We ran optB88-vdW//r²SCAN+rVV10 on the reaction [C2H3O2]* + HfCl4 → Cl* + [C2H3O2]HfCl3 at a full inhibitor layer of acetic acid (bound by AcOH + OH* → C2H3O2* + H2O; 3.4 per nm²), less one molecule per cell, on a-WO3 with 4.1 OH/nm² (W native oxide model) (cell footprint 1.46 nm²) (remark: not checked against measurements; a structure isn't fully relaxed; from a constrained structure, not a true saddle; one patch of a glass that a learned potential made) and found that its activation barrier (from the adsorbed state) is 1.22 eV. We ran optB88-vdW//r²SCAN+rVV10 on the reaction pyrrole → NC4H4* + H* (by N-H scission) on amorphous HfO2 with 6.7×10¹⁴ OH/cm² (cell footprint 1.19 nm²) (remark: r2SCAN+rVV10 missed its lab check on barriers; a higher saddle may lie on the way; an approximate top, which may be no true saddle; one patch of a glass that a learned potential made) and found that its activation barrier (from the adsorbed state) is 0.59 eV and its transition-state energy (relative to the separated reactants) is -0.30 eV. We ran rev-vdW-DF2//r²SCAN+rVV10 on the reaction O-Mo(NMe2)3* → O-MoH(NMe2)2* + MeN=CH2 (β-hydride elimination; following O-H* + Mo(NMe2)4 → O-Mo(NMe2)3* + HNMe2; the grafted Mo is bonded to one O of the surface) on hydroxylated α-cristobalite SiO2(101) with 4.9 single silanols per nm² (cell cross-section 1.63 nm² parallel to the surface) (remark: not checked against measurements) and found that its activation barrier is 0.75 eV and its reverse barrier (from the adsorbed products) is 0.30 eV. We ran r²SCAN+rVV10 on the reaction C2H4(g) → C2H4* (addition to dangling bonds; one C atom bonds to each site) at the two atoms of one dimer (bare Si and bare Si) on otherwise H-terminated Si(001)-(2×1) (cell cross-section 2.36 nm² parallel to the surface) (remark: this method missed its lab check on barriers) and found that its activation barrier (from the adsorbed state) is 0.07 eV, its transition-state energy (relative to the separated reactants) is -0.60 eV and its reverse barrier is 1.82 eV. When the reaction C2H3O2* + NH3 → AcOH + NH2* at a full inhibitor layer of acetic acid (bound by AcOH → C2H3O2* + ½ H2; 7.6 per nm²) on bare Ru(0001) (1.57 nm² cell) is calculated with optB88-vdW//r²SCAN+rVV10 (remark: r2SCAN+rVV10 missed its lab check on layers' densities and losses; includes a rearrangement of the surface), the activation barrier (from the adsorbed state) is 1.39 eV. We ran RPBE//r²SCAN+rVV10 on the reaction Ru(chd)(CO)3 → RuC9H8O3* (in which its C bonds to the surface's N; Ru(chd)(CO)3 = tricarbonyl(1,3-cyclohexadiene)ruthenium) on bare TiN(100) slab (cell footprint 1.16 nm²) (remark: r2SCAN+rVV10 missed its lab check on barriers; a structure isn't fully relaxed) and found that its activation barrier (from the adsorbed state) is 1.00 eV and its transition-state energy (relative to the separated reactants) is 1.68 eV. We ran HSE06-D3(BJ)//r²SCAN+rVV10 with a ωB97M-V cluster correction on the etch step (*Ge)(*GeH)(*Si)SiH + H2O(g) → (*GeH)(*Si)SiH(OH) + *GeH (H2O breaking the Si-Ge back bond) on Si0.5Ge0.5(100)-(2×1), with one H on each dimer atom (at the Si that starts bonded to H at 1.49, Si at 2.36, Ge at 2.40 and Ge at 2.45 Å, whose 2.40 Å bond breaks, 1.22 nm² cell) (remark: r2SCAN+rVV10 missed its lab check on barriers; one random arrangement of the alloy) and found that its activation barrier (from the adsorbed state) is 1.54 eV, its transition-state energy (relative to the separated reactants) is 1.29 eV, its reverse barrier is 1.23 eV and its overall barrier (largest rise from any state to a later one) is 1.54 eV. We ran HSE06-D3(BJ)//r²SCAN+rVV10 on the etch step (*Ge)SiHF2 + HCl(g) → *GeH + SiHClF2(g) (HCl breaking the last Si-Ge back bond) on (111) surface of germanium with every outermost atom terminated by a single hydrogen atom (computational cell spanning 1.25 nm² in the surface plane) (remark: r2SCAN+rVV10 missed its lab check on barriers) and found that its activation barrier (from the adsorbed state) is 1.39 eV, its transition-state energy (relative to the separated reactants) is 1.16 eV and its reverse barrier (from the adsorbed products) is 1.96 eV. We ran r²SCAN+rVV10 on the reaction N-H* + APTES → N-Si(OEt)2(C3H8N)* + EtOH (APTES = (3-aminopropyl)triethoxysilane) on amorphous Si3N4 with 4.3 NH2 and 4.3 NH per 100 Å² of surface (cell footprint 1.16 nm²) (remark: this method missed its lab check on barriers; a higher saddle may lie on the way; crowded by its periodic images; its edge-sharing tetrahedra may be unusually reactive; one patch of a glass that a learned potential made; the slab has a lower form) and found that its activation barrier (from the adsorbed state) is 1.50 eV. When the reaction O-H* + MoOF4 → O-MoOF3* + HF on a-MoO3 with 4.1 OH/nm² (Mo native oxide model) (cell footprint 1.46 nm²) is calculated with ωB97M-V//r²SCAN+rVV10 (remark: r2SCAN+rVV10 missed its lab check on barriers; a lower path may exist; from a constrained structure, not a true saddle; one patch of a glass that a learned potential made), the activation barrier (from the adsorbed state) is 0.79 eV and the transition-state energy (relative to the separated reactants) is -0.13 eV. We ran r²SCAN+rVV10 on the etch step *Al + *Br → AlBr(g) (the Al is an adatom, and takes Br from the terrace) on RuAl(110) with 1.0 bromine atoms per square nanometre on the terrace (simulation cell with a 1.00 nm² cross-section parallel to the surface) (remark: not checked against measurements; r2SCAN+rVV10's magnetism here may be an artefact) and found that its activation barrier is 0.55 eV, its reverse barrier (from the adsorbed products) is 0.54 eV and its overall barrier (largest rise from any state to a later one, desorption included) is 3.52 eV. When the reaction O-H* + SiMe3(NMe2) → O-SiMe3* + HNMe2 (SiMe3(NMe2) = (dimethylamino)trimethylsilane) on amorphous Si2N2O slab bearing NH2 (1.7 nm⁻²), OH (3.4 nm⁻²) and NH (3.4 nm⁻²) (cell footprint 1.18 nm²) is calculated with r²SCAN+rVV10 (remark: this method missed its lab check on barriers; its edge-sharing tetrahedra may be unusually reactive; one patch of a glass that a learned potential made; the slab has a lower form), the activation barrier (from the adsorbed state) is 0.50 eV and the transition-state energy (relative to the separated reactants) is -0.30 eV. We ran r²SCAN+rVV10 on the reaction PH3(g) → PH2* + H* (dissociative adsorption) at the two atoms of one dimer (bare As and bare As) on clean (001) surface of GaAs in the β2(2×4) structure (upper dimer, 2.55 nm² supercell) (remark: this method missed its lab check on barriers) and found that its activation barrier (from the adsorbed state) is 1.60 eV, its transition-state energy (relative to the separated reactants) is 0.80 eV and its reverse barrier (from an intermediate) is 1.09 eV. We ran r²SCAN+rVV10 on the reaction [C6H5N]H* + MoCl5 → [C6H5N]MoCl4* + HCl at a full inhibitor layer of aniline (bound by aniline → C6H6N* + ½ H2; 2.6 per nm²) on clean Mo(110) (cell footprint 1.54 nm²) (remark: not checked against measurements; the adsorbed precursor is ionized, so this holds only at about one per cell) and found that its activation barrier (from the adsorbed state) is 1.76 eV. We ran PBE0-D3(BJ) on r²SCAN+rVV10 geometries on the reaction Si-C + H2O → Si-OH + H-C of one molecule with one Si-C bond in hydrogenated amorphous silicon carbonitride (a-SiCN:H, 21 at.% H, Si46N32C26H28 cell) (for the bond with the lowest-lying transition state identified) (remark: barely checked against measurements; the glass is a bond-switching model; this glass's gap and easiest reactions may be those of defects; probably about 0.2 eV too low, to judge by coupled cluster on molecules) and found that its activation barrier (from the molecule's lowest state beside the bond) is 0.58 eV. We ran optB88-vdW//r²SCAN+rVV10 on the reaction [C2H3O2]* + MoCl5 → Cl* + [C2H3O2]MoCl4* at a full inhibitor layer of acetic acid (bound by AcOH → C2H3O2* + ½ H2; 6.8 per nm²) on clean Co(0001) (cell footprint 1.47 nm²) (remark: not checked against measurements; an unconfirmed saddle; the adsorbed precursor is ionized, so this holds only at about one per cell) and found that its activation barrier (from the adsorbed state) is 1.84 eV. When the etch step Cl2(g) → Cl (on 1 Al) + Cl (on 1 O) (Cl2 breaking its Cl-Cl bond) on bare (0001) surface of α-Al2O3 (simulation cell with a 1.37 nm² cross-section parallel to the surface) is calculated with rev-vdW-DF2//r²SCAN+rVV10 (remark: not checked against measurements), the activation barrier (from the adsorbed state) is 0.40 eV, the transition-state energy (relative to the separated reactants) is -0.23 eV and the reverse barrier is 0.53 eV. We ran r²SCAN+rVV10 on the reaction OH* + aniline → NHPh* + H2O (surface group's replacement) on hydroxylated monoclinic ZrO2(-111) with 4.5 bridging OH/nm² (cell cross-section 1.33 nm² parallel to the surface) (remark: not checked against measurements; the barrier may be largely the molecule's release from another site; the product isn't quite the equation's) and found that its activation barrier (from the adsorbed state) is 0.26 eV, its transition-state energy (relative to the separated reactants) is -1.17 eV, its reverse barrier (from the adsorbed products) is 0.03 eV and its overall barrier (largest rise from any state to a later one, desorption included) is 1.49 eV. We ran rev-vdW-DF2//r²SCAN+rVV10 on the reaction NH3(g) + CH3* → NH2* + CH4(g) (exchange with a surface group; the molecule's H atom bonds to the surface group's C atom, and the rest of the molecule stays on the surface) at a surface Ga atom on otherwise clean (10-10)-oriented Al0.5Ga0.5N surface (H* on an N next to the site, 1.27 nm² cell) (remark: not checked against measurements; a higher saddle may lie on the way; one random arrangement of the alloy; the barrier may be largely the molecule's release from another site; the saddle covers only a later part of the step) and found that its activation barrier (from the adsorbed state) is 1.41 eV, its transition-state energy (relative to the separated reactants) is -0.05 eV and its reverse barrier (from the adsorbed products) is 0.58 eV. We ran RPBE//r²SCAN+rVV10 on the ligand transfer O* + BF3 → O-BF2* + F*, which hands F to a top In atom (originally bonded to 5 O) on (111)-oriented bixbyite In2O3 with a clean surface (simulation cell with a 1.78 nm² cross-section parallel to the surface) (remark: not checked against measurements; the ligand ends on another atom) and found that its activation barrier (from the adsorbed state) is 0.23 eV, its transition-state energy (relative to the separated reactants) is -0.60 eV and its reverse barrier is 0.28 eV. When the reaction As-Se + H2O → As-OH + H-Se of one molecule with one As-Se bond in As2Se3 (amorphous) (for the bond with the lowest-lying transition state identified) is calculated with PBE0-D3(BJ) on r²SCAN+rVV10 geometries (remark: barely checked against measurements; a learned potential made the glass; probably about 0.2 eV too low, to judge by coupled cluster on molecules; the molecule may have easier ways to react), the activation barrier (from the molecule's lowest state beside the bond) is 0.71 eV. We ran optB88-vdW//r²SCAN+rVV10 on the reaction SiMe3(NEt2) → C7H18NSi* + H* (by C-H scission; SiMe3(NEt2) = (diethylamino)trimethylsilane) on clean Cu(111) (cell footprint 0.88 nm²) (remark: r2SCAN+rVV10 missed its lab check on barriers) and found that its activation barrier (from the adsorbed state) is 0.74 eV and its transition-state energy (relative to the separated reactants) is -0.13 eV. When the etch step *Ti + *OH + HF(g) + H2O(g) → *Ti-F + H2O(g) + H2O(g) (HF turning OH into H2O, with H2O as the proton's relay) on hydroxylated TiO2(001) (anatase), 4.7 terminal OH nm⁻² (simulation cell with a 1.28 nm² cross-section parallel to the surface) is calculated with r²SCAN+rVV10 (remark: not checked against measurements), the activation barrier (from the adsorbed state) is 0.48 eV and the transition-state energy (relative to the separated reactants) is -1.08 eV. We ran rev-vdW-DF2//r²SCAN+rVV10 on the reaction [C6H5N]H* + Ru(EtCp)2 → [C6H5N]Ru(EtCp)* + EtCpH (Ru(EtCp)2 = bis(ethylcyclopentadienyl)ruthenium) at a full inhibitor layer of aniline (bound by aniline → C6H6N* + ½ H2; 3.4 per nm²) on bare WC(0001), ending in W (cell footprint 0.88 nm²) (remark: not checked against measurements; crowded by its periodic images) and found that its activation barrier (from the adsorbed state) is 2.07 eV.